1. thermal ALD of Ir on Ir(111) from Ir(hfac)(CO)2, then H2O2, doses: 10 Pa for 2 s then 100 Pa for 10 s, with 5 s purges, hfac: hexafluoroacetylacetonate: a mean-field microkinetic model on rev-vdW-DF2 (worse than guessing on published processes) (remark: this model missed its lab check; the model has no sink for the precursor's carbon, so any that stays limits growth; no sign that the precursor is stable; the precursor may go on decomposing, so the real window may end far lower; the film may be impure; near this end, the outcome rests on a by-product's vapour pressure, which is very unsure; near this end, etching may be this functional's error) maximum ALD window temperature in a 50–400 °C scan 375 °C